Computed values

formula  space group  system  theory  result
alpha-quartz SiO₂  -  (Fᵢ + S_O) complex, charge +1, C1 symmetry, atom: the defect's F, with 1 S, 7 O and 4 Si as neighbours  HSE06 at r2SCAN's lattice  Einstein frequency along the stiffest axis (all other atoms fixed) 687 cm⁻¹
β-Ga2O3  C2/m  Zr on Ga's site next to interstitial H, charge 0, at a 6-fold site of Ga, Cs symmetry, atom: the defect's H, with 2 Ga, 1 Zr and 4 O as neighbours  r2SCAN  Einstein frequency along the stiffest axis (all other atoms fixed) 1484 cm⁻¹; ν̃_E (intermediate-stiffness axis, all other atoms fixed) 1268 cm⁻¹; Einstein wavenumber along the softest principal axis (all other atoms fixed) 1137 cm⁻¹
AlN  -  (Si_Al + O_N) complex, charge 0, Cs symmetry, atom: the defect's Si, with 3 N as neighbours  r2SCAN  Einstein frequency along the stiffest axis (all other atoms fixed) 454 cm⁻¹; ν̃_E (intermediate-stiffness axis, all other atoms fixed) 423 cm⁻¹; Einstein wavenumber along the softest principal axis (all other atoms fixed) 375 cm⁻¹
GaN  -  (Sn_Ga + O_N) complex, charge 0, Cs symmetry, atom: the defect's O, with 3 Ga as neighbours  r2SCAN  Einstein frequency along the stiffest axis (all other atoms fixed) 575 cm⁻¹; ν̃_E (intermediate-stiffness axis, all other atoms fixed) 560 cm⁻¹; Einstein wavenumber along the softest principal axis (all other atoms fixed) 326 cm⁻¹